Si$_{4}$O$_{5}$N$_{2}$ layer on the (001) surface of silicon, Si atom (bonded to 2 O at 1.63 to 1.64 Å, 1 N at 1.72 Å and 1 Si at 2.52 Å; 1.4 Å from the defect's centre; 3.7 Å into the amorphous Si4O5N2 from the interface) at an O vacancy (charge 0; 4.8 Å into the amorphous Si4O5N2 from the interface) in a stack by PBEsol ΔSCF on HSE06 geometries (remark: atoms' shifts narrowly missed their lab check; one small model of the interface; the frozen core made Si's shifts 12% too large in test molecules) => change in the same atom's Si 2p binding energy on introducing the defect -0.58 eV, initial-state term of ΔE$_{B}$(Si 2p) relative to the same atom in the defect-free model -0.05 eV, Si 2p chemical shift due to final-state effects, relative to the same atom in the defect-free system -0.53 eV
isolated neutral Be–Os diatomic system, lowest state found, referenced to the free atoms by scalar-relativistic PBE0 (remark: not checked against measurements) => interatomic potential at 0.45 Å 661.7 eV, interatomic potential at 0.5 Å 482.1 eV, interatomic potential at 0.6 Å 270.2 eV
aqueous-phase attack of the HF$_{2}$⁻ ion that cleaves the Si–N bond of Si(NH$_{2}$)$_{2}$F-NHSiH$_{3}$ (a cluster representing silicon nitride), no further explicit waters, etchant at 1 mol/L, associative path by ωB97M-V/C-PCM//B3LYP-D4 (remark: this method missed its lab check; with so few waters the separated reactants lie too high, so the etchant seems too reactive) => free energy of the product complex with respect to the isolated reactants at 25 °C -48.5 kJ mol⁻¹
gas-phase reaction Ti(NMe2)3(OtBu) → Ti(NMe2)2(OtBu) + NMe2 by a collision-limit estimate on ωB97M-V//PBE0-D3(BJ) (remark: not checked against measurements; unsure, as CCSD(T) disagrees) => maximum possible log10 k∞ at 200 °C, k∞ in s⁻¹ -13.7, maximum possible log10 k∞ at 300 °C, k∞ in s⁻¹ -7.8, maximum possible log10 k∞ at 400 °C, k∞ in s⁻¹ -3.7
HF$_{2}$⁻-induced Si–Si bond breaking in SiH(OSiH$_{3}$)(SiH$_{3}$)–SiH$_{3}$ in water (cluster model for native silicon oxide), 1 M etchant, 3 more waters treated explicitly, associative channel by ωB97M-V/SMD//B3LYP-D4 (remark: this method missed its lab check; the change with temperature is unreliable; rough, as its top isn't a saddle) => effective activation Gibbs energy at 80 °C (maximum rise above the lowest preceding minimum, reactants included) 87.6 kJ mol⁻¹, log10 of the Eyring rate constant per bond (s⁻¹) at 80 °C and 1 M etchant -0.1
O vacancy near the interface between amorphous HfO$_{2}$ and monolayer WS$_{2}$, HfO$_{2}$ on top, z = 1.1 Å into a-HfO$_{2}$ (z = 0 at interface 1), bonding neighbors: 2 Hf by HISS (remark: one site in one model; one charge is only metastable; the defect moves or rebonds away from this site; a lower structure may be missing; the same calculation in HSE06 missed its lab check) => (+2/+1) charge transition level above the VBM of monolayer WS$_{2}$ 3.65 eV
zinc-blende SiGe, Mn$_{Si}$, ordered phase of the alloy, minimum-energy defect configuration at each q by r2SCAN meta-GGA (remark: not checked against measurements) => relaxation volume in charge state 0 4.1 Å^3, lowest (most negative or least positive) strain derivative of the formation energy among defect orientations, (001) biaxial tension, q = 0 -67 meV/%, maximum dE_f/dε over defect orientations for biaxial tensile strain in the (001) plane, charge state 0 -9 meV/%, lowest slope of formation energy vs. tensile strain among defect orientations, uniaxial stress along [110], charge 0 -32 meV/%, maximum ∂E$_{form}$/∂ε over orientations, uniaxial tension along [110] with lateral relaxation, charge state 0 -4 meV/%
first transition state in the aqueous cleavage of the Sn-O bond of Sn(OH)3-OGa(OH)2(H2O) (a cluster model of an oxide of In, Ga, Zn or Sn, such as IGZO or ITO) by HF2⁻, 3 further explicit waters, etchant at 1 mol/L, a path on which the metal first binds the new group; at this point: Sn-F forms by B3LYP-D4/C-PCM => Sn-O bond distance (bond to the leaving group) 2.127 angstrom, absolute value of the imaginary frequency 96 1/cm, forming Sn–F bond distance 2.948 angstrom, angle between the forming bond and the leaving-group bond 85 degrees
dimerized Si(100) (2×1) carrying 6.8 F atoms/nm² on former Cl sites of an adlayer of one Cl per dimer atom, recoil ejection of F from the surface, fluorine at the very top of the slab, attached through 1 F–Si bond, recoiling perpendicularly outward, 0 K, 1.18 nm² cell by r²SCAN molecular dynamics (remark: this method missed its lab check on differences between elements' cohesive energies) => threshold recoil energy 6.78 eV, ratio of the threshold recoil energy T$_{th}$ to the fixed-atom removal energy E$_{rem}$ 1.19
H interstitial in amorphous Ga-Zn-O (Ga:Zn = 5:1), averaged across sites, E$_{F}$ at the CBM, relative to half the H$_{2}$ energy by HSE06 hybrid DFT (remark: a learned potential made the glass; not checked against measurements) => formation energy of the defect in the +1 charge state 0.04 eV, formation energy of the defect with charge -1 (non-hydride configurations excluded at charge -1) 0.58 eV
C on O's site with added F near the interface of amorphous SiO2 on amorphous InGaZnO4 (model 2), 2.0 Å into the amorphous InGaZnO4 from interface 1 by HSE06 hybrid DFT (remark: one site in one model; one charge is only metastable; the glass itself may hold the carrier; includes a wider rearrangement of the stack; this method missed its lab check) => (+3/+2) charge transition level above the VBM of amorphous InGaZnO$_{4}$ 3.40 eV, (+3/+1) charge transition level above the VBM of amorphous InGaZnO$_{4}$ 2.70 eV
gaseous WI3⁻, quintet, anion of: tungsten triiodide by ωB97X-D3(BJ) => W–I distance (center to ligand) 2.663 angstrom, smallest ∠(I–W–I) 96 degrees, θ$_{max}$(I–W–I) 133 degrees